MACE-MPA-0+D3(BJ) (machine-learned potential) predicts that a (001)-oriented SnCdLa2O6 surface (#14) (film 9.0 angstroms in thickness) has a surface energy per unit area of 1.12 J m⁻². MEAM (force field) predicts that a (11-20)-oriented CoMn surface (#187) (film 4.9 angstroms in thickness) has a surface energy per unit area of 1.77 J m⁻². When Li3Bi (Fm-3m) is measured, the band gap is 0.7 eV (thermal gap). PBEsol predicts that Li3Bi (P63/mmc) has a calculated largest energy gap near the Fermi level of 0.361 eV and a calculated energy of the lowest unoccupied state relative to the highest occupied state of 0.361 eV. HSE06@PBE predicts that a two-dimensional (2D) nanosheet of 1T-SnSe2 (#164) (1-layer) has an ionization potential of 6.41 eV.